Simulation summary

Compound, Symmetry, Method, Remark, B/G, Longitudinal sound velocity [km/s], Sound velocity vT (shear mode) [km/s], Mean sound speed [km/s], θD [K], κ_min [W/mK]
tetragonal TiRhCu, I4mm, DFT (r2SCAN), "metallic, and in good metals electrons carry most of the heat", 3.41, 5.48, 2.52, 2.84, 352, 1.0